DFT results

With r2SCAN+rVV10, we obtain for CuAu-I-type Ga2SbAs an electron eff. mass (ab plane) of 0.045 m_e and an electron mass parallel to the c-axis of 0.048 m_e.
With r²SCAN, we obtain for Ac2 Ca3 O14 Sb3 (space group C2/m, no. 12) a magnetic moment of 0.0 Bohr magnetons per atom.
Calculations on Li2 Ni1 O12 P4 (space group Cc, no. 9) with r2SCAN+U yield a mean atoms-in-molecules (AIM) charge on Li of 0.92 e, a mean atoms-in-molecules (AIM) charge on Ni of 1.45 e, a mean atoms-in-molecules (AIM) charge on P of 3.88 e and a mean atoms-in-molecules (AIM) charge on O of -1.57 e.
Calculations on HoMoB4 (space group Pbam) with r²SCAN yield a mean atoms-in-molecules (AIM) charge on Ho of 1.69 e, a mean atoms-in-molecules (AIM) charge on Mo of 0.75 e and a mean atoms-in-molecules (AIM) charge on B of -0.61 e.
Calculations on YCuSnS3 (space group P21/m) with HSE06 yield a computed bandgap of 2.1 eV.
With r²SCAN, we obtain for Ag3 Au4 Mg1 (space group I4/mmm, no. 139) a plasma frequency of 7.94 eV, a Fermi velocity v_F (rms) of 12.5 ×10⁵ m/s, a ρλ of 10.0 ×10⁻¹⁶ Ω m², a min. plasma freq. of 7.53 eV, a ħω_p (max) of 8.13 eV and a ρλ product along the best axis of 9.58 ×10⁻¹⁶ Ω m².
With r2SCAN+U, we obtain for KV3O7 (space group C2/m) a N_V (300 K) of 5.9e+20 per cm³, a spacing between the uppermost valence band and the next one of like spin of 0.00 eV and a splitting between the highest spin-up and highest spin-down valence states of 2.04 eV.
With r2SCAN+rVV10, we obtain for As2 Pt1 Rb2 (space group Cmcm, no. 63) an effective electron mass in the a direction of 0.26 m_e, an electron mass parallel to the c-axis of 1.4 m_e and an electron effective mass along b of 4.3 m_e.
With r²SCAN, we obtain for Sb1 Sc1 Zr1 (space group I4/mmm, no. 139) a Sc 3d partial density of states at the Fermi level per eV per Sc atom of 1.44, a Zr 4d partial density of states at the Fermi level per eV per Zr atom of 1.21, a Sb 5s partial density of states at the Fermi level per eV per Sb atom of 0.013 and a Sb 5p partial density of states at the Fermi level per eV per Sb atom of 0.10.
With r2SCAN+rVV10, we obtain for PbTe (space group P63/mmc) an electron eff. mass (ab plane) of 0.28 m_e and an electron mass parallel to the c-axis of 0.066 m_e. Experimentally, PbTe (Fm-3m) has an electron mass of 0.22 m_e (mean value). Experimentally, PbTe (halite, Fm-3m) has an electron mass of 0.21 m_e (density-of-states).
With r2SCAN+rVV10, we obtain for Cu2 Ge1 Se1 Te2 (space group Cmc21, no. 36) a Ge quadrupolar coupling constant C_Q (absolute value) of 36.8 MHz, a highest nuclear quadrupole resonance frequency of germanium of 5.85 MHz, an electric field gradient (EFG) V_zz at tellurium nuclei of 50.3 ×10²¹ V/m², a η_Q(Te) of 0.03, an electric field gradient (EFG) V_zz at selenium nuclei of -26.3 ×10²¹ V/m² and a η_Q(Se) of 0.72.
Calculations on Cs2TlIBr2 (space group I4/mmm) with r2SCAN+rVV10 yield a CBM effective mass of 0.40 m_e.